First-principles data

Al3NPAs (space group #156) | WC | calculated energy band gap: 0.00 eV
HfTe2 (space group P-3m1), sheet, 3 layers | LDA (VWN) | calculated energy band gap: 0.00 eV
LiSbO3 (space group #148) | DFT (PBEsol) | calculated energy band gap: 2.95 eV
rhombohedral LaGaO3 (space group #167) | r2SCAN meta-GGA | calculated energy band gap: 4.44 eV [lab value: LaGaO3 (orthorhombic perovskite, Pnma): band gap = 4.4 eV]